Calculated properties

We ran HSE06@PBE on AlGaInP3 [P3m1, No. 156] and found that its calculated band gap is 1.95 eV.
We ran DFT-LDA on WVCP [R3m, No. 160] and found that its density of states within about 0.2 eV of the Fermi level is 0.512 states/eV per atom and its mean Fermi velocity is 3.491 10⁵ m/s.
When ordered Sc0.5Al0.5N [P4/mmm, No. 123] (-1% uniaxial strain along [110]) is calculated with DFT-LDA, the calculated smallest direct gap is 0.516 eV.
When rock-salt cesium fluoride [Fm-3m, No. 225] (at 6 GPa) is calculated with DFT (r2SCAN), the hole mass (harmonic mean over directions) is 1.485 m_e.